Simulation summary

Within r2SCAN, Cu1 Li2 Rh1 (Pmmm) (wavelength: 633, thickness: 10) is found to have a smallest eigenvalue of the plasma frequency tensor of 2.82 eV, a reflectivity R(λ = 633 nm) of 56 %, a plasmonic quality factor −ε_1/ε_2 at 633 nm of 0.26, a CIELAB lightness of 79, a CIE a* of 0.00 and a yellowness (b*) of 4.
V3AlC (Pm-3m) (wavelength: 450, thickness: 10) was studied in PBEsol, where its smallest eigenvalue of the plasma frequency tensor equals 2.86 eV, its reflectivity R(λ = 450 nm) equals 49 %, its plasmonic quality factor −ε_1/ε_2 at 450 nm equals 0.00, its CIELAB lightness equals 79, its CIE a* equals -4 and its yellowness (b*) equals 5.
Within PBEsol, CaPt3P (P4/nmm) (wavelength: 800, thickness: 10) is found to have a smallest eigenvalue of the plasma frequency tensor of 3.29 eV, a reflectivity R(λ = 800 nm) of 59 %, a plasmonic quality factor −ε_1/ε_2 at 800 nm of 0.00, a CIELAB lightness of 81, a CIE a* of -1 and a yellowness (b*) of 1.
Within PBEsol, Cu1 Ga1 Li1 (P63/mmc) (wavelength: 250, thickness: 10) is found to have a smallest eigenvalue of the plasma frequency tensor of 7.19 eV, a ratio of the second-largest to the largest principal plasma energy of 0.91, a reflectivity R(λ = 250 nm) of 64 %, a plasmonic quality factor −ε_1/ε_2 at 250 nm of 1.21, a CIELAB lightness of 87 and a CIE a* of 10.
Ba1 H8 Mg2 Rh1 (P-3m1) was studied in r²SCAN+rVV10, where its smallest eigenvalue of the plasma frequency tensor equals 2.98 eV, its solar absorption efficiency of a flat surface equals 63 %, its plasmonic quality factor −ε_1/ε_2 at 633 nm equals 0.00, its reflectivity R(λ = 633 nm) equals 7 %, its visible light transmittance of a film 10 nm thick equals 93 % and its reflectance difference between polarizations at 633 nm equals 14 points.
Within r2SCAN, Cu2 Li1 Si1 (Fm-3m) is found to have a smallest eigenvalue of the plasma frequency tensor of 7.76 eV, a solar absorption efficiency of a flat surface of 30 %, a plasmonic quality factor −ε_1/ε_2 at 532 nm of 0.00, a reflectivity R(λ = 532 nm) of 18 %, a visible light transmittance of a film 10 nm thick of 71 % and a reflectance difference between polarizations at 532 nm of 0 points.
Within PBEsol, Mg1 Pd4 Pt1 Se1 (P4/mmm) (wavelength: 633, thickness: 10) is found to have a smallest eigenvalue of the plasma frequency tensor of 2.89 eV, a ratio of the second-largest to the largest principal plasma energy of 0.79, a reflectivity R(λ = 633 nm) of 66 %, a plasmonic quality factor −ε_1/ε_2 at 633 nm of 0.55, a CIELAB lightness of 82 and a CIE a* of 2.
AgSn5Sb3P (R3m) (wavelength: 633, thickness: 10) was studied in r2SCAN, where its smallest eigenvalue of the plasma frequency tensor equals 4.13 eV, its ratio of the second-largest to the largest principal plasma energy equals 1, its reflectivity R(λ = 633 nm) equals 80 %, its plasmonic quality factor −ε_1/ε_2 at 633 nm equals 0.97, its CIELAB lightness equals 92 and its CIE a* equals 0.00.
Within r2SCAN, Li2HgGa (F-43m) is found to have a smallest eigenvalue of the plasma frequency tensor of 7.07 eV, a solar absorption efficiency of a flat surface of 31 %, a plasmonic quality factor −ε_1/ε_2 at 250 nm of 1.33, a reflectivity R(λ = 250 nm) of 67 % and a visible light transmittance of a film 10 nm thick of 74 %.
Within PBE, C4 Cu1 Y3 (Immm) (wavelength: 633, thickness: 10) is found to have a smallest eigenvalue of the plasma frequency tensor of 2.18 eV, a lowest plasmon excitation energy of 14.66 eV, an optical transmission window width above the lowest-energy plasmon of 0.26 eV, a reflectivity R(λ = 633 nm) of 42 %, a plasmonic quality factor −ε_1/ε_2 at 633 nm of 0.00 and a CIELAB lightness of 68.
Within PBEsol, 2H-NbS2 (wavelength: 633, thickness: 10) is found to have a smallest eigenvalue of the plasma frequency tensor of 2.53 eV, a ratio of the second-largest to the largest principal plasma energy of 1, a reflectivity R(λ = 633 nm) of 25 %, a plasmonic quality factor −ε_1/ε_2 at 633 nm of 0.00, a CIELAB lightness of 61 and a CIE a* of -1.
B4 Ca1 Mg6 Sc1 (P3m1) (wavelength: 700, thickness: 10) was studied in r2SCAN, where its smallest eigenvalue of the plasma frequency tensor equals 3.01 eV, its ratio of the second-largest to the largest principal plasma energy equals 1, its reflectivity R(λ = 700 nm) equals 82 %, its plasmonic quality factor −ε_1/ε_2 at 700 nm equals 1.32, its CIELAB lightness equals 90 and its CIE a* equals 2.
Ge2 Ir2 K1 (I4/mmm) (wavelength: 633, thickness: 10) was studied in r2SCAN, where its smallest eigenvalue of the plasma frequency tensor equals 3.66 eV, its ratio of the second-largest to the largest principal plasma energy equals 0.78, its reflectivity R(λ = 633 nm) equals 41 %, its plasmonic quality factor −ε_1/ε_2 at 633 nm equals 0.00, its CIELAB lightness equals 70 and its CIE a* equals 1.
Cl1 Cu1 Y1 (P-3m1) was studied in r2SCAN, where its smallest eigenvalue of the plasma frequency tensor equals 0.16 eV, its solar absorption efficiency of a flat surface equals 57 % and its ratio of the second-largest to the largest principal plasma energy equals 1.
Nb1 S1 Se1 (P63mc) was studied in r²SCAN+rVV10, where its smallest eigenvalue of the plasma frequency tensor equals 1.23 eV, its solar absorption efficiency of a flat surface equals 67 %, its plasmonic quality factor −ε_1/ε_2 at 1064 nm equals 0.00, its reflectivity R(λ = 1064 nm) equals 35 %, its visible light transmittance of a film 10 nm thick equals 48 % and its reflectance difference between polarizations at 1064 nm equals 1 points.
Within PBEsol, Au1 Ra1 (Cmcm) (wavelength: 633, thickness: 10) is found to have a smallest eigenvalue of the plasma frequency tensor of 3.60 eV, a ratio of the second-largest to the largest principal plasma energy of 0.83, a reflectivity R(λ = 633 nm) of 50 %, a plasmonic quality factor −ε_1/ε_2 at 633 nm of 0.24, a CIELAB lightness of 74 and a CIE a* of -1.
Within r²SCAN+rVV10, klockmannite CuSe is found to have a smallest eigenvalue of the plasma frequency tensor of 1.50 eV, a solar absorption efficiency of a flat surface of 59 %, a plasmonic quality factor −ε_1/ε_2 at 633 nm of 0.00, a reflectivity R(λ = 633 nm) of 27 %, a visible light transmittance of a film 10 nm thick of 44 % and a reflectance difference between polarizations at 633 nm of 25 points.
Within r2SCAN, Hf3N2S (P-6m2) (wavelength: 633, thickness: 10) is found to have a smallest eigenvalue of the plasma frequency tensor of 2.57 eV, an optical transmission window width above the lowest-energy plasmon of 0.00 eV, a reflectivity R(λ = 633 nm) of 60 %, a plasmonic quality factor −ε_1/ε_2 at 633 nm of 0.06, a CIELAB lightness of 82 and a CIE a* of -3.
Within r2SCAN, CaY2C6 (C2/m) is found to have a smallest eigenvalue of the plasma frequency tensor of 3.36 eV, a solar absorption efficiency of a flat surface of 29 %, a plasmonic quality factor −ε_1/ε_2 at 532 nm of 2.96, a reflectivity R(λ = 532 nm) of 67 % and a visible light transmittance of a film 10 nm thick of 88 %.
kotulskite (PdTe) (wavelength: 633, thickness: 10) was studied in r²SCAN+rVV10, where its smallest eigenvalue of the plasma frequency tensor equals 5.19 eV and its ratio of the second-largest to the largest principal plasma energy equals 0.76.
Within PBEsol, B6 Cr1 V2 (P6/mmm) (wavelength: 633, thickness: 10) is found to have a smallest eigenvalue of the plasma frequency tensor of 3.47 eV, a ratio of the second-largest to the largest principal plasma energy of 0.74, a reflectivity R(λ = 633 nm) of 60 %, a plasmonic quality factor −ε_1/ε_2 at 633 nm of 0.45, a CIELAB lightness of 78 and a CIE a* of 5.
Within PBE, Nb3 Sc2 (I4/mmm) (wavelength: 633, thickness: 10) is found to have a smallest eigenvalue of the plasma frequency tensor of 3.00 eV, a reflectivity R(λ = 633 nm) of 61 %, a plasmonic quality factor −ε_1/ε_2 at 633 nm of 0.35, a CIELAB lightness of 80, a CIE a* of 1 and a yellowness (b*) of 4.
Cs2 In2 Mg4 P3 (I4/mmm) was studied in r²SCAN+rVV10, where its smallest eigenvalue of the plasma frequency tensor equals 0.31 eV, its solar absorption efficiency of a flat surface equals 52 %, its plasmonic quality factor −ε_1/ε_2 at 633 nm equals 0.00 and its reflectivity R(λ = 633 nm) equals 51 %.
Mo1 Re2 Ti1 (Fm-3m) (wavelength: 633, thickness: 10) was studied in PBE, where its smallest eigenvalue of the plasma frequency tensor equals 4.02 eV, its reflectivity R(λ = 633 nm) equals 57 %, its plasmonic quality factor −ε_1/ε_2 at 633 nm equals 0.00, its CIELAB lightness equals 80, its CIE a* equals 0.00 and its yellowness (b*) equals 0.00.
Ca2HfN2H (P-3m1) (wavelength: 1550, thickness: 10) was studied in r2SCAN, where its smallest eigenvalue of the plasma frequency tensor equals 1.51 eV, its ratio of the second-largest to the largest principal plasma energy equals 1, its optical transmission window width above the lowest-energy plasmon equals 0.00 eV, its reflectivity R(λ = 1550 nm) equals 64 %, its plasmonic quality factor −ε_1/ε_2 at 1550 nm equals 0.60 and its CIELAB lightness equals 56.
B2 Na3 Pt4 (Amm2) (wavelength: 633, thickness: 10) was studied in PBEsol, where its smallest eigenvalue of the plasma frequency tensor equals 2.73 eV, its optical transmission window width above the lowest-energy plasmon equals 0.41 eV, its reflectivity R(λ = 633 nm) equals 28 %, its plasmonic quality factor −ε_1/ε_2 at 633 nm equals 0.00, its CIELAB lightness equals 61 and its CIE a* equals 3.
Cu1 Si1 Sr1 (P-6m2) was studied in r2SCAN, where its smallest eigenvalue of the plasma frequency tensor equals 1.68 eV, its solar absorption efficiency of a flat surface equals 40 %, its plasmonic quality factor −ε_1/ε_2 at 800 nm equals 0.66, its reflectivity R(λ = 800 nm) equals 62 %, its visible light transmittance of a film 10 nm thick equals 50 % and its reflectance difference between polarizations at 800 nm equals 46 points.
Ca2MgTl3 (P4/mmm) (wavelength: 250, thickness: 10) was studied in PBE, where its smallest eigenvalue of the plasma frequency tensor equals 5.85 eV, its reflectivity R(λ = 250 nm) equals 63 %, its plasmonic quality factor −ε_1/ε_2 at 250 nm equals 1.50, its CIELAB lightness equals 81, its CIE a* equals 3 and its yellowness (b*) equals -6.
Y2PtAg (Fm-3m) (wavelength: 633, thickness: 10) was studied in PBEsol, where its smallest eigenvalue of the plasma frequency tensor equals 5.13 eV, its reflectivity R(λ = 633 nm) equals 44 %, its plasmonic quality factor −ε_1/ε_2 at 633 nm equals 0.50, its CIELAB lightness equals 65, its CIE a* equals 4 and its yellowness (b*) equals 9.
Within PBE, Ga1 Mg4 Pt4 (I4/mmm) (wavelength: 633, thickness: 10) is found to have a smallest eigenvalue of the plasma frequency tensor of 3.73 eV, a reflectivity R(λ = 633 nm) of 66 %, a plasmonic quality factor −ε_1/ε_2 at 633 nm of 0.70, a CIELAB lightness of 81, a CIE a* of 2 and a yellowness (b*) of 6.
Within r²SCAN+rVV10, Lu4PbC2Sb (P-6m2) (wavelength: 633, thickness: 10) is found to have a smallest eigenvalue of the plasma frequency tensor of 0.53 eV, a reflectivity R(λ = 633 nm) of 54 %, a plasmonic quality factor −ε_1/ε_2 at 633 nm of 0.00, a CIELAB lightness of 78, a CIE a* of -2 and a yellowness (b*) of 6.
Within PBEsol, Hf1 Se1 Si1 (P4/nmm) (wavelength: 633, thickness: 10) is found to have a smallest eigenvalue of the plasma frequency tensor of 1.83 eV, a reflectivity R(λ = 633 nm) of 43 %, a plasmonic quality factor −ε_1/ε_2 at 633 nm of 0.00, a CIELAB lightness of 72, a CIE a* of 0.00 and a yellowness (b*) of 0.00.